Relaxed structures from a DFT study of the aqueous equilibrium [Co(C2H4NO2)(H2O)4]²⁺ ⇌ [Co(C2H4NO2)(OH)(H2O)3]⁺ + H⁺; ligand, in any protonation state: glycinate

They can include metastable forms and fragments. Learned potentials proposed many of the starting structures.

A dissolved species (2 C, 1 Co, 11 H, 1 N and 6 O atoms, charge +1, singlet), relaxed in B3LYP-D4 in a continuum of water:
21
pbc="F F F"
Co -0.307 0.04 -0.431
N 1.382 0.397 0.399
C 1.596 -0.541 1.523
C 0.649 -1.723 1.394
O -0.303 -1.577 0.52
O 0.766 -2.727 2.095
H 1.419 1.371 0.714
H 2.097 0.278 -0.324
H 1.369 -0.035 2.472
H 2.637 -0.89 1.56
O -1.225 0.925 1.104
O -0.251 1.76 -1.379
O 0.519 -0.712 -1.898
O -2.063 -0.437 -1.219
H -1.633 1.783 0.893
H -1.937 0.378 1.478
H -1.128 2.131 -1.583
H 0.185 1.632 -2.241
H 0.818 -1.601 -1.652
H -1.901 -0.754 -2.125
H -2.69 0.302 -1.301

A dissolved species (2 C, 1 Co, 11 H, 1 N and 6 O atoms, charge +1, singlet), relaxed in B3LYP-D4 in a continuum of water:
21
pbc="F F F"
Co 0.201 -0.353 0.351
N -1.217 0.812 -0.203
C -0.637 1.975 -0.911
C 0.771 1.643 -1.381
O 1.285 0.563 -0.87
O 1.377 2.364 -2.172
H -1.757 1.111 0.614
H -1.852 0.29 -0.815
H -0.566 2.826 -0.22
H -1.26 2.274 -1.764
O -0.898 -1.397 1.597
O 0.543 0.837 1.724
O -0.31 -1.639 -1.091
O 1.75 -1.465 0.874
H 1.493 -2.342 1.207
H 1.472 0.71 1.969
H -1.789 -1.634 1.287
H 0.221 -1.499 -1.895
H 2.363 -1.63 0.137
H -0.173 -2.571 -0.847
H -1.018 -0.875 2.41

A dissolved species (2 C, 1 Co, 11 H, 1 N and 6 O atoms, charge +1, singlet), relaxed in B3LYP-D4 in a continuum of water:
21
pbc="F F F"
Co 0.141 -0.304 0.35
N -1.262 0.838 -0.28
C -0.668 1.977 -1.014
C 0.757 1.64 -1.424
O 1.261 0.583 -0.86
O 1.384 2.338 -2.22
H -1.821 1.159 0.515
H -1.878 0.289 -0.886
H -0.628 2.857 -0.357
H -1.265 2.236 -1.899
O -1.083 -1.244 1.561
O 0.437 0.922 1.701
O -0.312 -1.629 -1.077
O 1.674 -1.399 0.951
H 1.43 -2.276 1.295
H 1.364 0.818 1.967
H -0.908 -0.918 2.463
H -0.253 -2.555 -0.785
H 2.319 -1.564 0.241
H 0.291 -1.556 -1.836
H -0.982 -2.211 1.594

A dissolved species (2 C, 1 Co, 11 H, 1 N and 6 O atoms, charge +1, singlet), relaxed in B3LYP-D4 in a continuum of water:
21
pbc="F F F"
Co -0.528 -0.184 0.15
N 0.847 1.102 0.512
C 2.088 0.714 -0.196
C 1.772 -0.266 -1.32
O 0.59 -0.794 -1.278
O 2.614 -0.542 -2.177
H 0.514 2.016 0.19
H 1.003 1.176 1.521
H 2.764 0.205 0.506
H 2.607 1.597 -0.595
O -1.852 -1.589 -0.271
O 0.346 -1.393 1.387
O -1.648 0.348 1.538
O -1.359 1.074 -1.064
H -0.153 -1.354 2.224
H -1.539 1.294 1.719
H -1.38 0.746 -1.981
H -2.724 -1.343 0.084
H -1.981 -1.737 -1.224
H -2.283 1.246 -0.811
H 0.302 -2.318 1.087

A dissolved species (2 C, 1 Co, 11 H, 1 N and 6 O atoms, charge +1, singlet), relaxed in B3LYP-D4 in a continuum of water:
21
pbc="F F F"
Co 0.456 -0.148 0.11
N -0.994 0.734 -0.783
C -2.263 0.062 -0.43
C -2.082 -0.731 0.855
O -0.851 -0.893 1.235
O -3.041 -1.197 1.469
H -0.85 0.732 -1.797
H -1.001 1.712 -0.478
H -2.535 -0.646 -1.225
H -3.08 0.787 -0.318
O 1.822 0.747 -0.984
O 1.859 -1.117 1.119
O 0.315 -1.603 -1.019
O 0.594 1.384 1.386
H 1.602 0.873 -1.924
H 2.677 0.279 -0.982
H 2.669 -0.611 1.305
H 2.134 -1.885 0.588
H 0.732 -1.376 -1.864
H 0.35 1.131 2.293
H 1.487 1.765 1.446

A dissolved species (2 C, 1 Co, 11 H, 1 N and 6 O atoms, charge +1, singlet), relaxed in B3LYP-D4 in a continuum of water:
21
pbc="F F F"
Co -0.116 -0.49 0.043
N 0.766 1.192 0.31
C -0.083 2.274 -0.234
C -1.059 1.696 -1.247
O -1.157 0.401 -1.24
O -1.716 2.416 -1.998
H 1.667 1.156 -0.177
H 0.962 1.347 1.303
H -0.67 2.722 0.58
H 0.524 3.064 -0.697
O 1.04 -1.48 1.287
O -1.113 -2.16 -0.332
O -1.364 -0.088 1.344
O 1.189 -0.937 -1.402
H 0.539 -2.093 1.854
H 1.577 -0.944 1.897
H -0.595 -2.979 -0.244
H -1.821 -2.221 0.334
H -0.928 -0.132 2.209
H 1.584 -1.821 -1.309
H 0.773 -0.922 -2.281

A dissolved species (2 C, 1 Co, 11 H, 1 N and 6 O atoms, charge +1, singlet), relaxed in B3LYP-D4 in a continuum of water:
21
pbc="F F F"
Co 0.528 0.153 -0.035
N -1.175 0.947 0.35
C -2.238 -0.077 0.244
C -1.743 -1.269 -0.568
O -0.463 -1.314 -0.762
O -2.525 -2.133 -0.97
H -1.323 1.703 -0.325
H -1.152 1.372 1.28
H -3.147 0.341 -0.21
H -2.492 -0.444 1.249
O 1.406 1.621 0.707
O 2.224 -0.741 -0.504
O 0.501 1.003 -1.778
O 0.493 -0.669 1.715
H 2.335 1.606 0.431
H 2.892 -0.707 0.203
H 2.096 -1.686 -0.699
H 0.721 0.384 -2.496
H 1.164 1.715 -1.819
H 1.132 -0.201 2.283
H 0.765 -1.604 1.704

A dissolved species (2 C, 1 Co, 11 H, 1 N and 6 O atoms, charge +1, quintet), relaxed in B3LYP-D4 in a continuum of water:
21
pbc="F F F"
Co -0.118 0.457 0.521
N -0.726 0.072 -1.479
C -0.361 -1.298 -1.865
C 0.717 -1.853 -0.937
O 0.928 -1.172 0.145
O 1.306 -2.9 -1.211
H -0.24 0.762 -2.057
H -1.728 0.239 -1.591
H -0.013 -1.359 -2.906
H -1.238 -1.955 -1.764
O -0.893 2.072 0.725
O -1.75 -0.645 1.23
O 0.689 0.283 2.496
O 1.665 1.464 -0.203
H -0.523 2.87 0.311
H -2.612 -0.444 0.828
H -1.883 -0.585 2.191
H 0.944 1.14 2.877
H 1.492 -0.263 2.527
H 1.909 2.244 0.322
H 2.435 0.872 -0.161

A dissolved species (2 C, 1 Co, 9 H, 1 N and 5 O atoms, charge +1, quintet), relaxed in B3LYP-D4 in a continuum of water:
18
pbc="F F F"
Co 0.139 -0.384 -0.583
N -0.508 1.308 0.498
C -1.168 0.847 1.727
C -0.641 -0.526 2.122
O -0.852 -1 3.236
O 0.017 -1.16 1.192
H 0.314 1.881 0.714
H -1.131 1.882 -0.076
H -1.034 1.55 2.562
H -2.248 0.739 1.543
O -1.242 -0.718 -1.647
O 1.488 -1.924 -0.945
O 1.551 0.791 -1.431
H -1.159 -0.533 -2.6
H 1.769 -2.048 -1.868
H 1.195 -2.797 -0.632
H 2.175 0.406 -2.07
H 1.334 1.686 -1.744

A dissolved species (2 C, 1 Co, 13 H, 1 N and 7 O atoms, charge +1, quintet), relaxed in B3LYP-D4 in a continuum of water:
24
pbc="F F F"
Co 0.301 0.765 -1.203
N -0.71 -2.453 2.084
C -0.742 -1.09 2.673
C -0.419 -0.012 1.646
O -0.164 -0.411 0.468
O -0.43 1.171 2.048
H 0.213 -2.672 1.683
H -0.918 -3.166 2.797
H -1.743 -0.915 3.089
H -0.01 -1.049 3.491
O -1.458 1.096 -1.655
O 2.106 0.459 -0.932
O 0.29 2.58 -0.052
O 0.114 -1.014 -2.447
O 0.989 1.915 -2.941
H -1.4 -2.557 1.328
H -1.813 1.945 -1.35
H 2.307 -0.012 -0.108
H 1.193 2.922 0.046
H 0.038 2.209 0.843
H 0.756 -1.699 -2.2
H -0.757 -1.436 -2.355
H 0.397 1.814 -3.704
H 1.858 1.609 -3.249

A dissolved species (2 C, 1 Co, 11 H, 1 N and 6 O atoms, charge +1, quintet), relaxed in B3LYP-D4 in a continuum of water:
21
pbc="F F F"
Co -1.587 0.654 -0.051
N 2.08 -2.179 -0.154
C 2.283 -1.176 0.922
C 1.146 -0.165 0.986
O 0.234 -0.282 0.107
O 1.202 0.697 1.886
H 1.218 -2.723 -0.008
H 2.004 -1.734 -1.079
H 3.23 -0.651 0.733
H 2.36 -1.705 1.881
O -2.762 -0.136 0.859
O -0.8 2.213 1.137
O -1.537 -0.287 -1.959
O -2.435 2.243 -1.138
H 2.866 -2.843 -0.19
H -1.407 2.544 1.817
H -0.033 1.779 1.609
H -1.154 -1.18 -1.93
H -2.394 -0.382 -2.406
H -2.421 2.188 -2.108
H -2.095 3.125 -0.914

A dissolved species (2 C, 1 Co, 11 H, 1 N and 6 O atoms, charge +1, quintet), relaxed in B3LYP-D4 in a continuum of water:
21
pbc="F F F"
Co -0.114 0.461 0.52
N -0.722 0.08 -1.481
C -0.374 -1.295 -1.861
C 0.703 -1.856 -0.937
O 0.925 -1.173 0.142
O 1.283 -2.908 -1.211
H -0.225 0.762 -2.059
H -1.722 0.26 -1.596
H -0.034 -1.366 -2.904
H -1.258 -1.942 -1.751
O -0.885 2.077 0.728
O -1.75 -0.637 1.229
O 0.694 0.278 2.493
O 1.67 1.468 -0.197
H -0.509 2.874 0.317
H -2.611 -0.435 0.825
H -1.884 -0.577 2.189
H 0.906 1.135 2.898
H 1.522 -0.23 2.516
H 1.973 2.182 0.387
H 2.412 0.843 -0.248

A dissolved species with 12 outer waters (2 C, 1 Co, 35 H, 1 N and 18 O atoms, charge +1, singlet), relaxed in B3LYP-D4 in a continuum of water:
57
pbc="F F F"
Co 0.367 0.519 -0.566
N 2.144 0.641 0.158
C 2.497 -0.634 0.817
C 1.508 -1.721 0.434
O 0.462 -1.331 -0.213
O 1.689 -2.898 0.773
H 2.149 1.409 0.833
H 2.827 0.882 -0.575
H 2.448 -0.52 1.909
H 3.515 -0.95 0.552
O -0.301 0.82 1.251
O 0.321 2.464 -0.829
O 1.089 0.239 -2.283
O -1.484 0.29 -1.222
H -0.936 1.572 1.36
H -0.774 0.024 1.636
H -0.604 2.785 -0.977
H 0.854 2.722 -1.626
H 0.417 -0.196 -2.838
H -1.492 -0.082 -2.151
H -1.971 1.155 -1.232
O -1.66 -1.2 2.319
H -1.043 -1.89 2.679
H -2.096 -1.597 1.529
O 0.153 -3.026 3.219
H 0.676 -3.156 2.404
H 0.741 -2.489 3.8
O 3.422 -1.111 -2.497
H 2.521 -0.702 -2.415
H 4.003 -0.365 -2.265
O -1.222 -0.992 -3.514
H -1.467 -1.899 -3.191
H -1.776 -0.813 -4.288
O -3.346 0.72 3.326
H -2.783 -0.042 3.047
H -4.256 0.451 3.127
O -2.261 2.642 1.771
H -2.038 3.409 2.32
H -2.753 2.009 2.36
O -2.356 2.793 -0.91
H -2.992 3.372 -1.356
H -2.515 2.858 0.064
O -1.814 -3.333 -2.281
H -2.504 -3.892 -2.67
H -2.223 -2.938 -1.475
O 4.286 1.565 -1.77
H 3.612 2.082 -2.268
H 4.893 2.218 -1.392
O 1.99 2.563 -2.939
H 1.794 2.89 -3.829
H 1.637 1.616 -2.884
O -2.784 -1.894 -0.099
H -3.748 -1.794 -0.117
H -2.425 -1.053 -0.467
O 1.793 -1.392 4.761
H 1.31 -0.94 5.471
H 2.509 -1.862 5.217
